Relaxed structures from a DFT study of Zn on Ga's site next to interstitial F in GaN (P63mc)

They can include metastable forms, forms that only their symmetry keeps from distorting, and reference structures, such as a clean host or a free molecule. Many lattices were held, and may come from another functional. Learned potentials proposed many of the starting structures, and made any amorphous part.

A supercell with the defect (1 F, 77 Ga, 78 N and 1 Zn atoms), relaxed in r2SCAN:
157
Lattice="11.1438 -2.7574 5.1846 -1.592 -8.2721 10.3692 6.3679 -5.5148 -10.3692" pbc="T T T"
N 7.968 -6.432 -8.414
Ga 6.38 -7.352 -7.775
N 6.384 -7.357 -5.825
N 9.559 -7.357 -5.819
N 12.737 -7.342 -5.841
N 4.772 -4.599 -5.826
Ga 6.383 -9.195 -5.182
Ga 9.561 -9.191 -5.172
Ga 4.806 -6.435 -5.183
Ga 7.967 -6.437 -5.181
Ga 11.147 -6.432 -5.187
N 12.798 -9.171 -3.289
N 6.367 -9.187 -3.237
N 9.591 -9.214 -3.201
N 15.939 -9.19 -3.235
N 4.768 -6.433 -3.232
N 7.957 -6.443 -3.234
N 11.149 -6.442 -3.238
N 3.178 -3.677 -3.234
N 6.362 -3.682 -3.234
Ga 11.239 -10.148 -2.768
Ga 4.774 -10.11 -2.596
Ga 7.958 -10.103 -2.556
Ga 14.356 -10.111 -2.602
Ga 6.363 -7.355 -2.59
Ga 9.556 -7.357 -2.575
Ga 12.739 -7.353 -2.604
Ga 15.923 -7.351 -2.597
Ga 4.77 -4.594 -2.593
Ga 7.954 -4.601 -2.594
N 11.648 -10.397 -0.829
N 9.517 -7.212 -0.663
N 6.371 -12.871 -0.632
F 10.154 -10.177 -0.582
N 4.692 -10.117 -0.647
N 7.758 -10.121 -0.646
N 14.37 -10.126 -0.647
N 12.729 -7.352 -0.645
N 3.166 -7.35 -0.638
N 6.338 -7.334 -0.634
N 4.762 -4.587 -0.64
N 11.165 -4.597 -0.635
N 7.935 -4.542 -0.644
N 3.182 -1.838 -0.64
Ga 11.246 -12.15 0.017
Ga 4.774 -11.951 -0.003
Ga 14.359 -11.971 -0.005
Ga 7.957 -11.912 0.007
Ga 6.245 -9.184 0.005
Ga 12.847 -9.141 0.041
Ga 4.752 -6.422 0.003
Ga 7.917 -6.358 -0.009
Ga 11.126 -6.435 0.012
Ga 14.328 -6.426 -0.002
Ga 3.175 -3.672 0.005
Ga 6.343 -3.657 0.002
Ga 9.568 -3.696 -0.004
Ga 1.595 -0.912 0.003
Zn 9.005 -8.845 0.236
N 9.551 -14.7 1.949
N 11.151 -11.952 1.935
N 14.324 -11.948 1.945
N 4.776 -11.947 1.952
N 7.958 -11.942 1.96
N 3.166 -9.191 1.954
N 6.338 -9.189 1.963
N 12.729 -9.185 1.96
N 1.585 -6.43 1.95
N 4.765 -6.431 1.957
N 7.951 -6.423 1.952
N 11.141 -6.429 1.965
N 3.182 -3.674 1.957
N 6.361 -3.671 1.955
N 9.557 -3.679 1.95
N 9.508 -9.161 2.087
Ga 6.369 -12.866 2.592
Ga 9.546 -12.861 2.588
Ga 12.741 -12.873 2.598
Ga 4.755 -10.11 2.598
Ga 7.932 -10.114 2.631
Ga 11.11 -10.098 2.567
Ga 14.325 -10.116 2.597
Ga 3.171 -7.354 2.586
Ga 6.364 -7.352 2.586
Ga 9.549 -7.325 2.642
Ga 12.729 -7.343 2.604
Ga 1.595 -4.596 2.601
Ga 4.77 -4.593 2.593
Ga 7.961 -4.589 2.584
Ga 11.151 -4.589 2.596
Ga 3.187 -1.836 2.596
Ga 6.368 -1.83 2.581
N 14.325 -15.628 4.547
N 6.364 -12.873 4.546
N 9.544 -12.868 4.54
N 12.706 -12.871 4.543
N 1.592 -10.111 4.546
N 4.767 -10.115 4.549
N 11.138 -10.113 4.534
N 3.179 -7.361 4.536
N 6.381 -7.365 4.538
N 7.975 -4.597 4.532
N 11.151 -4.593 4.549
N 7.944 -10.124 4.578
N 9.553 -7.335 4.587
N 12.73 -7.349 4.551
N 1.609 -4.596 4.554
N 4.786 -4.601 4.552
Ga 4.781 -6.463 5.148
Ga 6.393 -3.664 5.138
Ga 12.733 -14.706 5.183
Ga 4.774 -11.953 5.184
Ga 7.954 -11.961 5.193
Ga 11.126 -11.944 5.184
Ga 14.28 -11.946 5.189
Ga 3.181 -9.193 5.187
Ga 6.361 -9.202 5.191
Ga 9.546 -9.192 5.177
Ga 12.719 -9.188 5.181
Ga 1.601 -6.433 5.193
Ga 7.956 -6.428 5.191
Ga 11.148 -6.424 5.201
Ga 9.561 -3.676 5.183
N 12.739 -14.704 7.137
N 7.961 -11.968 7.143
N 11.136 -11.95 7.136
N 3.184 -9.194 7.139
N 6.373 -9.217 7.137
N 9.553 -9.197 7.135
N 4.796 -6.485 7.094
N 1.604 -6.427 7.144
N 7.965 -6.435 7.143
N 11.153 -6.432 7.149
Ga 9.553 -12.88 7.783
Ga 12.724 -12.868 7.779
Ga 1.592 -10.109 7.777
Ga 4.774 -10.116 7.777
Ga 7.97 -10.128 7.772
Ga 11.143 -10.113 7.777
Ga 3.191 -7.352 7.773
Ga 6.39 -7.386 7.766
Ga 9.561 -7.359 7.772
Ga 0.012 -7.345 7.787
N 4.771 -10.101 9.731
N 7.998 -10.145 9.724
N 11.16 -10.11 9.731
N 6.461 -7.463 9.713
N 9.579 -7.364 9.725
N 3.2 -7.348 9.731
Ga 11.149 -11.945 10.376
Ga 6.409 -9.265 10.371
Ga 3.173 -9.191 10.367
Ga 9.569 -9.199 10.369
N 11.149 -11.942 12.327
N 6.377 -9.198 12.321
N 9.559 -9.193 12.323
Ga 7.969 -10.115 12.965
